First-principles data

## the third transition state in the aqueous cleavage of the Ge-O bond of Ge(OH)F2-OGe(OH)3 (a cluster model of GeO2) by HF, 3 further explicit waters, etchant at 1 mol/L, associative path; at this point: H transfer
ωB97M-V/SMD//B3LYP-D4 results
Wiberg index of the scissile Ge–O bond to the leaving group: 0.46
central Ge atomic charge (IAO): 1.82 e
IAO atomic charge on the departing O atom: -0.83 e

## first intermediate (INT1) of the GeCl(OH)$_2$-OGeH$_3$ + OH⁻ reaction in water (Ge–O bond cleavage, cluster model of GeO$_2$), 3 further explicit waters, etchant at 1 mol/L, associative path; at this point: adduct
ωB97M-V/SMD//B3LYP-D4 results
Wiberg index of the scissile Ge–O bond to the leaving group: 0.63
central Ge atomic charge (IAO): 1.62 e
IAO atomic charge on the departing O atom: -0.94 e

## fifth transition state in the aqueous cleavage of the Ge-O bond of Ge(OH)2F-OSiH3 (a cluster model of SiGe's oxide) by HF with H3O⁺, 3 further explicit waters, etchant at 1 mol/L, its parts already together, associative path; at this point: H transfer
ωB97M-V/SMD//B3LYP-D4 results
Wiberg index of the scissile Ge–O bond to the leaving group: 0.45
central Ge atomic charge (IAO): 1.80 e
IAO atomic charge on the departing O atom: -0.83 e

## first transition state in the aqueous cleavage of the Ge-O bond of Ge(OH)3-OSiH3 (a cluster model of SiGe's oxide) by H2SO4, 3 further explicit waters, etchant at 1 mol/L, its parts already together, associative path; at this point: Ge-O forms and H transfer
ωB97M-V/SMD//B3LYP-D4 results
Wiberg index of the scissile Ge–O bond to the leaving group: 0.66
central Ge atomic charge (IAO): 1.76 e
IAO atomic charge on the departing O atom: -1.00 e
forming-bond Ge–O Wiberg index: 0.34